HSE06 gives Al6Sb5As (P-62m) (remark: doubtful: it includes the strain energy of another functional's geometry) an energy relative to the composition-weighted average of AlAs and AlSb in their P63/mmc forms of 10.39 meV atom⁻¹.